Simulation summary

[PBEsol+DMFT at 600 K] monoclinic Co1 Ge2 O7 Sr2 in C2/c: proportion of states on the magnetic ions at that gap's poorer edge = 1 %
[PBEsol+DMFT at 600 K] tetragonal spinel ZnMn2O4: proportion of states on the magnetic ions at that gap's poorer edge = 61 %
[PBEsol+DMFT at 600 K] orthorhombic Ca3 Co2 O7 in Cmc2_1: proportion of states on the magnetic ions at that gap's poorer edge = 0.00 %
[r2SCAN+DMFT at 600 K] layered perovskite Sr2RuO4 in I4/mmm: proportion of states on the magnetic ions at that gap's poorer edge = 0.00 %
[PBEsol+DMFT at 600 K] monoclinic Mn5 O8 in C2/m: proportion of states on the magnetic ions at that gap's poorer edge = 55 %
[r2SCAN+DMFT at 600 K] orthorhombic ErNiO3 (remark: 4f levels left out): proportion of states on the magnetic ions at that gap's poorer edge = 11 %
[PBEsol+DMFT at 600 K] tetragonal Ca8 Co1 O28 Si8 Zn3 in P-4: proportion of states on the magnetic ions at that gap's poorer edge = 5 %
[PBEsol+DMFT at 600 K] huebnerite MnWO4: proportion of states on the magnetic ions at that gap's poorer edge = 2 %
[PBEsol+DMFT at 600 K] tetragonal Mg2 O7 Ru2 in I4_122: proportion of states on the magnetic ions at that gap's poorer edge = 0.00 %
[PBEsol+DMFT at 600 K] monoclinic Bi3 Fe4 Gd1 O12 in Pm: proportion of states on the magnetic ions at that gap's poorer edge = 40 %
[PBEsol+DMFT at 600 K] KCuPO4·H2O in P21/c, double counting: following, bands: pbesol, kelvin: 600: proportion of states on the magnetic ions at that gap's poorer edge = 58 %
[PBEsol+DMFT at 600 K] Sr3Fe2O5 in Immm: proportion of states on the magnetic ions at that gap's poorer edge = 73 %